When the Σ99 (771)[1-10] symmetric tilt grain boundary in fcc Cu (pulled along its normal at 0 K with the lateral lattice held, 66-site bicrystal 2.5 Å across at its narrowest with boundaries 12 Å apart, 450 eV cutoff) is calculated with DFT (PBEsol) (remark: not checked against measurements; a lower structure of the boundary exists; a rearranged structure's, as it gave way in part first, so it may depend much on the loading steps; usually a few % past an instability), the ideal tensile strength (the highest normal stress) is 22.9 GPa. We ran r2SCAN meta-GGA on CdSe (space group P63mc) (wurtzite structure, in tension along [2-1-10], other stresses relaxed) (remark: this method missed its lab check) and found that its ideal tensile strength (first peak of the true stress) is 5.16 GPa and its ratio of the ideal strength to the Young's modulus is 0.121.